DFT results

4H-SiC, germanium-on-carbon substitution, 4H polytype, hexagonal (h) C site, neutral by DFT-r2SCAN => d_Ge–Si (3 nearest Si) 2.16 angstrom, Ge–Si stretching force constant for the 3 nearest Si neighbors 17.7 eV/Å², separation between germanium and its 4th closest neighboring silicon atom 2.18 angstrom, Ge–Si stretching force constant for the 4th nearest Si atom 16.4 eV/Å²